* OsBeSi (Fdd2, orthorhombic): r²SCAN shear modulus G 169.2 GPa, Young modulus 416 GPa